Formula  Space group  System  Functional  Remark  Result
BeO  P42/mnm  C_O  HSE06  -  transition level above valence band (+1/0) 2.61 eV; transition level below conduction band (+1/0) 6.53 eV; transition level above valence band (0/-1) 4.29 eV; transition level below conduction band (0/-1) 4.85 eV; transition level above valence band (-1/-2) 4.84 eV; transition level below conduction band (-1/-2) 4.30 eV
beta-Si3N4  P63/m  O on N's site next to P on Si's site  HSE06  some electrons of O_N–P_Si(-4) may be the host's own; O_N–P_Si(-4) may not be converged  transition level above valence band (-2/-4) 5.41 eV; transition level below conduction band (-2/-4) 0.36 eV
quartz-type GeO2  -  O_i  DD-RSH-CAM  further charges may be stable  transition level above valence band (+3/+2) 0.87 eV; transition level below conduction band (+3/+2) 7.05 eV; transition level above valence band (+2/0) 3.53 eV; transition level below conduction band (+2/0) 4.40 eV; transition level above valence band (0/-1) 5.54 eV; transition level below conduction band (0/-1) 2.39 eV
AgHg2GaS4  I-42m  Mn_Ga  DD-RSH-CAM  -  transition level above valence band (+1/0) 0.11 eV; transition level below conduction band (+1/0) 1.42 eV; transition level above valence band (0/-1) 0.33 eV; transition level below conduction band (0/-1) 1.19 eV
α-quartz SiO2  P3221  P on Si's site next to a vacancy of O  PBE0  the host may rearrange around P_Si–v_O(+2)  transition level above valence band (+2/+1) 1.60 eV
wurtzite BeTe  P63mc  Cu on Be's site  r2SCAN with HSE06 band edges  further charges may be stable  transition level above valence band (0/-1) 0.46 eV; transition level below conduction band (0/-1) 2.45 eV
RuGa3  P42/mnm  H_i  r2SCAN with HSE06 band edges  -  transition level above valence band (+1/-1) 0.64 eV; transition level below conduction band (+1/-1) 0.16 eV
SnF4  I4/mmm  V_F, at (0, 0, 0.25) on a 4e lattice site  DD-RSH-CAM  further charges may be stable  transition level above valence band (+1/-1) 7.17 eV; transition level below conduction band (+1/-1) 2.37 eV
Cu2CdSnTe2S2  Fmm2  Li_Cd  r2SCAN+rVV10 with HSE06 band edges  -  transition level above valence band (0/-1) 0.03 eV; transition level below conduction band (0/-1) 0.53 eV
Cu6SnWSe8  F-43m  Al_Sn  DD-RSH-CAM  -  transition level above valence band (0/-1) 0.14 eV; transition level below conduction band (0/-1) 1.31 eV
rutile TiO2  P42/mnm  V_Ti  r2SCAN  sensitive to the host's soft mode; the host may rearrange around v_Ti(0)  transition level above valence band (0/-4) 0.31 eV
BaBi2O4  C2/m  N_O, Wyckoff site 4i, x = 0.08, y = 0, z = 0.17  r2SCAN+rVV10 with HSE06 band edges  -  transition level above valence band (+3/+2) 0.97 eV; transition level below conduction band (+3/+2) 2.75 eV
orthorhombic Sb2S3  -  Sb_S, 4c (0.38, 0.25, 0.56)  r2SCAN+rVV10 with HSE06 band edges  -  transition level above valence band (+3/+1) 0.66 eV; transition level below conduction band (+3/+1) 1.16 eV; transition level above valence band (+1/-1) 1.02 eV; transition level below conduction band (+1/-1) 0.80 eV
Y(BH4)3  Fm-3c  Zr on Y's site  r2SCAN with HSE06 band edges  further charges may be stable  transition level above valence band (+1/0) 4.16 eV; transition level below conduction band (+1/0) 1.73 eV; transition level above valence band (0/-1) 5.71 eV; transition level below conduction band (0/-1) 0.19 eV
ScGa7N8  Cm  Ga vacancy, site 4b at 0.34 0.25 0.17  HSE06  further charges may be stable  transition level above valence band (+3/+1) 1.39 eV; transition level below conduction band (+3/+1) 1.99 eV; transition level above valence band (+1/-1) 1.55 eV; transition level below conduction band (+1/-1) 1.84 eV; transition level above valence band (-1/-2) 1.87 eV; transition level below conduction band (-1/-2) 1.51 eV
SnS2  Fd-3m  O_S  r2SCAN with HSE06 band edges  -  transition level above valence band (+2/+1) 0.18 eV; transition level below conduction band (+2/+1) 1.90 eV; transition level above valence band (+1/0) 0.23 eV; transition level below conduction band (+1/0) 1.84 eV
zinc-blende SiGe  F-43m  B on Si's site next to a vacancy of Si, an ordered alloy  HSE06  B_Si–v_Si(+1) can rearrange into a lower defect; B_Si–v_Si can rearrange into a lower defect  transition level above valence band (+1/0) 0.14 eV; transition level below conduction band (+1/0) 0.95 eV
wurtzite ZnO  P63mc  Li on Zn's site next to S on O's site  HSE06  Li_Zn–S_O(+5) can rearrange into a lower defect; Li_Zn–S_O(+5) may not be converged; Li_Zn–S_O(+3) has rearranged away from the named sites; Li_Zn–S_O(+3) may not be converged  transition level above valence band (+5/+3) 0.26 eV; transition level below conduction band (+5/+3) 2.27 eV
KSb  P21/c  H_i  r2SCAN+rVV10 with HSE06 band edges  -  transition level above valence band (+1/-1) 0.72 eV; transition level below conduction band (+1/-1) 0.51 eV
ordered Hf0.5Zr0.5O2  Pc  Si_Hf–Sc_Hf pair, atomically ordered alloy  HSE06  the host may rearrange around Sc_Hf–Si_Hf(+1)  transition level above valence band (+1/0) 0.53 eV; transition level below conduction band (+1/0) 5.05 eV
La2O2Te  I4/mmm  N_O  r2SCAN with HSE06 band edges  -  transition level above valence band (0/-1) 0.02 eV; transition level below conduction band (0/-1) 2.76 eV
Dy2O3  Ia-3  interstitial Fe  DD-RSH-CAM  4f levels left out  transition level above valence band (+3/+2) 2.94 eV; transition level below conduction band (+3/+2) 3.97 eV; transition level above valence band (+2/+1) 5.16 eV; transition level below conduction band (+2/+1) 1.76 eV; transition level above valence band (+1/0) 6.22 eV; transition level below conduction band (+1/0) 0.69 eV
RbNdMo2O8  Pbcn  Mo on Nd's site  DD-RSH-CAM  4f levels left out  transition level above valence band (+3/+2) 2.12 eV; transition level below conduction band (+3/+2) 5.03 eV; transition level above valence band (+2/+1) 2.96 eV; transition level below conduction band (+2/+1) 4.19 eV; transition level above valence band (+1/0) 4.13 eV; transition level below conduction band (+1/0) 3.02 eV
Mg2Al2S5  P-3m1  Ni_Mg  r2SCAN+rVV10 with HSE06 band edges  -  transition level above valence band (+2/+1) 0.35 eV; transition level below conduction band (+2/+1) 2.59 eV; transition level above valence band (+1/0) 0.59 eV; transition level below conduction band (+1/0) 2.35 eV; transition level above valence band (0/-1) 2.88 eV; transition level below conduction band (0/-1) 0.06 eV